crystal; functional; remark; W_sep [J/m^2]
rhombohedral Cs2O(0001) covered by cubic LaPd3(100); r2SCAN+rVV10; this method failed a lab check: work of separation; 0.73